[DFT-HSE06] alpha-Al2O3 in R-3c, Hf on Al's site next to a vacancy of Al, charge +2, spin 2, about C1 symmetry, nucleus: Al with 6 O at 1.82 to 1.95 Å, 1.95 Å from the atom with the most spin, mean of 2 alike (remark: the ground state is unsure): e²qQ/h of ²⁷Al = -3.05 MHz, asymmetry of the EFG tensor = 0.86, net spin within the atom's Voronoi cell = -0.009 electrons, l = 0 projected spin population in the atom's PAW sphere = -0.004 electrons, Np↑ − Np↓ in the atom's PAW sphere = -0.007 electrons, d-orbital spin population in the atom's PAW sphere = -0.001 electrons
[DFT-HSE06] aluminum nitride, complex of a C-on-N substitution and a C-on-N substitution, charge +1, spin 1/2, about Cs symmetry, nucleus: Al with 3 N at 1.87 to 1.90 Å and 1 C at 2.04 Å, 2.04 Å from the atom with the most spin, mean of 2 alike (remark: this charge is never the stable one): e²qQ/h of ²⁷Al = 7.13 MHz, asymmetry of the EFG tensor = 0.54, net spin within the atom's Voronoi cell = 0.050 electrons, l = 0 projected spin population in the atom's PAW sphere = 0.008 electrons, Np↑ − Np↓ in the atom's PAW sphere = 0.022 electrons, d-orbital spin population in the atom's PAW sphere = 0.007 electrons
[DD-PBE0 on HSE06 geometries] antiferrodistortive strontium titanate, complex of an Al-on-Ti substitution and an O vacancy, charge +2, spin 1/2, on the O site with 4 Sr and 2 Ti at a mean 2.49 Å, about C1 symmetry, nucleus: Al with 5 O at 1.78 to 1.85 Å, part of the defect, 1.84 Å from the atom with the most spin (remark: some of the distortion may be the host's own): e²qQ/h of ²⁷Al = 5.43 MHz, net spin within the atom's Voronoi cell = -0.013 electrons
[DD-PBE0 on HSE06 geometries] ordered Hf₀.₅Zr₀.₅O₂ in #7, complex of an Al-on-Zr substitution and a W-on-Hf substitution, polar orthorhombic phase, Hf and Zr in alternate (001) planes, charge +2, spin 1/2, about C1 symmetry, nucleus: Al with 6 O at 1.92 to 1.99 Å, part of the defect, 1.93 Å from the atom with the most spin: e²qQ/h of ²⁷Al = 3.30 MHz, net spin within the atom's Voronoi cell = -0.009 electrons
[DD-PBE0 on HSE06 geometries] polar orthorhombic hafnium oxide in #29, complex of an Al-on-Hf substitution and a F-on-O substitution, charge -1, spin 1/2, on the O site with 3 Hf at a mean 2.10 Å, about C1 symmetry, nucleus: Al with 5 O at 1.89 to 2.00 Å and 1 F at 1.94 Å, part of the defect, 3.94 Å from the atom with the most spin (remark: this charge is never the stable one; the electron may be partly the host's own): e²qQ/h of ²⁷Al = 4.39 MHz, net spin within the atom's Voronoi cell = 0.001 electrons
[PBEsol on HSE06 geometries] monoclinic zirconia, complex of an Al-on-Zr substitution and an Al-on-Zr substitution, charge -1, spin 1/2, about C1 symmetry, nucleus: Al with 6 O at 1.88 to 2.01 Å, part of the defect, 1.92 Å from the atom with the most spin (remark: this charge is never the stable one): e²qQ/h of ²⁷Al = 3.38 MHz, net spin within the atom's Voronoi cell = -0.006 electrons